Compound & System & Method & Remark & Result \\
\hline
clean m-ZrO$_2$(-111) & C atom (in CHO2; bonded to H and 2 O) of reacted HCOOH (split into CHO2 (on Zr) and H (on O)), at a coverage of 0.75/nm² & r2SCAN ΔSCF on r2SCAN+rVV10 geometries & its lab check passed, but had no case like this; other products may be lower; less sure, as electrons probably drifted into a level that the hole pulls down & binding energy E$_b$ of the carbon 1s level with respect to the vacuum level of the surface without adsorbates (calibrated to one measured line) 293.95 eV \\
silanol-terminated SiO$_2$ (α-cristobalite, (101) face) with 4.9 single ≡Si–OH sites per nm² & C atom (in C4H11OSi; bonded to 3 H and C) of the adsorbed product of the step O-H* + SiMe3(OEt) → O-SiMe2(OEt)* + CH4, at a coverage of 0.61/nm² & HSE06 ΔSCF on r2SCAN+rVV10 geometries & its lab check passed, but had no case like this; the product may have lower forms & binding energy E$_b$ of the carbon 1s level with respect to the vacuum level of the surface without adsorbates (calibrated to one measured line) 290.74 eV \\
gaseous diethylselenium (SeEt2) & C atom (bonded to 2 H, C and Se; one of 2 alike), isolated-molecule calculation & HSE06 ΔSCF on r2SCAN+rVV10 geometries & its lab check passed, but lacked some of these elements & C 1s core-electron binding energy (CEBE) relative to vacuum after calibration to a single measured line 290.86 eV; shift in C 1s core ionisation energy relative to carbon attached to 4 H in CH$_4$ gas 0.02 eV \\
bare Ir(111) surface & C atom (bonded to 3 H and N; one of 2 alike) of intact adsorbed HNMe2, at a coverage of 0.98/nm² & r2SCAN ΔSCF on r2SCAN+rVV10 geometries & its lab check passed, but had no case like this & E$_B$(C 1s) (E$_F$ = 0, calibrated to one experimental line) 285.38 eV \\
gaseous 1,3-dimethylimidazol-2-ylidene (IMe) & C atom (bonded to 3 H and N; one of 2 alike), isolated-molecule calculation & PBEsol ΔSCF on r2SCAN+rVV10 geometries & - & C 1s core-electron binding energy (CEBE) relative to vacuum after calibration to a single measured line 291.73 eV; shift in C 1s core ionisation energy relative to carbon attached to 4 H in CH$_4$ gas 0.89 eV \\
a-HfO$_2$ functionalized with OH at 6.7 groups/nm² & C atom (in C5HF6O2; bonded to 3 F and C; one of 2 alike) of reacted hexafluoroacetylacetone (enol) (split into C5HF6O2 (on Hf) and H (on O)), at a coverage of 0.84/nm² & r2SCAN ΔSCF on r2SCAN+rVV10 geometries & its lab check passed, but had no case like this; one small patch, and a learned potential made the glass; other products may be lower & binding energy E$_b$ of the carbon 1s level with respect to the vacuum level of the surface without adsorbates (calibrated to one measured line) 296.88 eV \\
clean RuAl(110) surface & C atom (in C4H9S; bonded to 2 H, C and S) of reacted BuSH (split into C4H9S (on Ru) and H (on Ru)), at a coverage of 1.00/nm² & PBEsol ΔSCF on r2SCAN+rVV10 geometries & its lab check passed, but had no case like this; other products may be lower & E$_B$(C 1s) (E$_F$ = 0, calibrated to one experimental line) 284.53 eV \\
bare Ru(0001) surface & C atom (bonded to 4 C) of intact adsorbed tBuCOOH, at a coverage of 0.99/nm² & PBEsol ΔSCF on r2SCAN+rVV10 geometries & its lab check passed, but had no case like this; the hole is probably overscreened in this small cell; a charge-transfer final state, so the main line may lie higher & E$_B$(C 1s) (E$_F$ = 0, calibrated to one experimental line) 285.82 eV \\
bare Mo(110) surface & C atom (in CO; bonded to O, and to 3 Mo of the surface) of reacted tricarbonyl(2,3-dimethylbutadiene)ruthenium (split into C8H10O2Ru (on Mo) and CO (on Mo)), at a coverage of 0.89/nm² & r2SCAN ΔSCF on r2SCAN+rVV10 geometries & its lab check passed, but had no case like this; other products may be lower & E$_B$(C 1s) (E$_F$ = 0, calibrated to one experimental line) 284.84 eV \\
bare amorphous InGaZnO4 & C atom (in C4H10Al; bonded to 2 H, C and Al; C-C 1.53 Å, C-Al 1.97 Å) of reacted AlEt3 (split into C4H10Al (on O) and C2H5 (on Ga)), coverage 0.86 per nm² & PBEsol ΔSCF on r2SCAN+rVV10 geometries & its lab check passed, but had no case like this; one small patch, and a learned potential made the glass; other products may be lower & binding energy E$_b$ of the carbon 1s level with respect to the vacuum level of the surface without adsorbates (calibrated to one measured line) 288.77 eV \\
bare Cu(111) surface & C atom (bonded to H and 2 N; C-N 1.32 to 1.34 Å) of intact adsorbed 1,2,4-triazole, at a coverage of 1.14/nm² & RPBE ΔSCF on r2SCAN+rVV10 geometries & its lab check passed, but had no case like this; a charge-transfer final state, so the main line may lie higher & E$_B$(C 1s) (E$_F$ = 0, calibrated to one experimental line) 286.43 eV \\
bare W(110) & C atom (in CH3; bonded to 3 H, and to 3 W of the surface; one of 2 alike) of reacted HfCp2Me2 (split into C10H10Hf (on W) and 2 × CH3 (on W)), coverage 0.88 per nm² & RPBE ΔSCF on r2SCAN+rVV10 geometries & its lab check passed, but had no case like this; other products may be lower & E$_B$(C 1s) (E$_F$ = 0, calibrated to one experimental line) 284.40 eV \\
clean TiN(100) surface & C atom (bonded to 2 F and C, and to Ti of the surface; one of 2 alike) of intact adsorbed hexafluorobutadiene, at a coverage of 0.86/nm² & r2SCAN ΔSCF on r2SCAN+rVV10 geometries & its lab check passed, but had no case like this; partly dissociated, with a bond stretched by over 18%; at best metastable, as a reacted form is lower & E$_B$(C 1s) (E$_F$ = 0, calibrated to one experimental line) 287.34 eV \\
bare C54-phase TiSi$_2$(001) & C atom (bonded to H and 2 C) of intact adsorbed pyrrole, at a coverage of 0.64/nm² & PBEsol ΔSCF on r2SCAN+rVV10 geometries & its lab check passed, but had no case like this; the thin slab distorts; the surface is metastable, as it has a lower form & E$_B$(C 1s) (E$_F$ = 0, calibrated to one experimental line) 284.60 eV \\
hydroxylated bixbyite In2O3(111), with 3.4 bridging OH per nm² & C atom (in C6H6N; bonded to N and 2 C) of the adsorbed product of the step OH* + aniline → NHPh* + H2O, coverage 0.56 per nm² & r2SCAN ΔSCF on r2SCAN+rVV10 geometries & the product may have lower forms & binding energy E$_b$ of the carbon 1s level with respect to the vacuum level of the surface without adsorbates (calibrated to one measured line) 290.01 eV \\
gaseous acetic acid (AcOH) & C atom (bonded to 2 O and C), isolated molecule & HSE06 ΔSCF on r2SCAN+rVV10 geometries & - & C 1s core-electron binding energy (CEBE) relative to vacuum after calibration to a single measured line 295.48 eV; shift in C 1s core ionisation energy relative to carbon attached to 4 H in CH$_4$ gas 4.64 eV \\
bare Rh(111) surface & C atom (bonded to 2 O and C, and to Rh of the surface) of intact adsorbed CF3COOH, at a coverage of 1.01/nm² & PBEsol ΔSCF on r2SCAN+rVV10 geometries & its lab check passed, but had no case like this & E$_B$(C 1s) (E$_F$ = 0, calibrated to one experimental line) 286.45 eV \\
amorphous Al2O3 with 7.2 OH per nm² & C atom (bonded to 3 H and N; C-N 1.48 Å; one of 7 alike) of intact adsorbed Mo(NMe2)4, coverage 0.90 per nm² & PBEsol ΔSCF on r2SCAN+rVV10 geometries & its lab check passed, but had no case like this; one small patch, and a learned potential made the glass; the surface is metastable, as it has a lower form; at best metastable, as a reacted form is lower & binding energy E$_b$ of the carbon 1s level with respect to the vacuum level of the surface without adsorbates (calibrated to one measured line) 290.59 eV \\
NH$_2$- and NH-covered beta-phase Si$_3$N$_4$(0001) (6.0 and 6.0 per nm², respectively) & C atom (in C12H27HfO3; bonded to 3 H and C; one of 9 alike) of the adsorbed product of the step N-H* + Hf(OtBu)4 → N-Hf(OtBu)3* + tBuOH, at a coverage of 0.67/nm² & PBEsol ΔSCF on r2SCAN+rVV10 geometries & its lab check passed, but had no case like this; the product may have lower forms & binding energy E$_b$ of the carbon 1s level with respect to the vacuum level of the surface without adsorbates (calibrated to one measured line) 288.96 eV \\
clean NiAl(110) surface & C atom (in CH3; bonded to 3 H, and to Al and 2 Ni of the surface) of reacted InMe3 (split into C2H6In (on Al and Ni) and CH3 (on Al and Ni)), at a coverage of 1.08/nm² & r2SCAN ΔSCF on r2SCAN+rVV10 geometries & its lab check passed, but had no case like this; other products may be lower & E$_B$(C 1s) (E$_F$ = 0, calibrated to one experimental line) 284.03 eV \\
clean MgO(100) surface & C atom (bonded to H, N and 2 C; one of 2 alike) of intact adsorbed SiH3(NiPr2), at a coverage of 0.71/nm² & HSE06 ΔSCF on r2SCAN+rVV10 geometries & its lab check passed, but had no case like this & binding energy E$_b$ of the carbon 1s level with respect to the vacuum level of the surface without adsorbates (calibrated to one measured line) 289.83 eV \\
Si(100)(2×1) with 0.5 ML OH and 0.5 ML H paired on each dimer, with OH confined to one side of the row & C atom (in C6H19N3Sn; bonded to 3 H and N; one of 6 alike) of reacted Sn(NMe2)4 (split into C6H19N3Sn (with H from the slab, on Si) and C2H6N (on Si)), at a coverage of 0.85/nm² & PBEsol ΔSCF on r2SCAN+rVV10 geometries & its lab check passed, but had no case like this; other products may be lower & binding energy E$_b$ of the carbon 1s level with respect to the vacuum level of the surface without adsorbates (calibrated to one measured line) 290.44 eV \\
gaseous dicarbonyl(cyclopentadienyl)cobalt (CoCp(CO)2) & C atom (bonded to O and Co; one of 2 alike), isolated-molecule calculation & HSE06 ΔSCF on r2SCAN+rVV10 geometries & - & C 1s core-electron binding energy (CEBE) relative to vacuum after calibration to a single measured line 293.22 eV; shift in C 1s core ionisation energy relative to carbon attached to 4 H in CH$_4$ gas 2.38 eV \\
hydroxylated wurtzite ZnO(0001), with 5.6 bridging OH per nm² & C atom (in C2H6In; bonded to 3 H and In; one of 2 alike) of reacted InMe3 (split into C2H6In (on O) and CH3 (on Zn)), coverage 0.92 per nm² & HSE06 ΔSCF on r2SCAN+rVV10 geometries & its lab check passed, but had no case like this; the slab has an unscreened polarization field; the slab's own field lowers the top's lines by roughly 0.2 eV against the substrate's; other products may be lower & binding energy E$_b$ of the carbon 1s level with respect to the vacuum level of the surface without adsorbates (calibrated to one measured line) 286.86 eV \\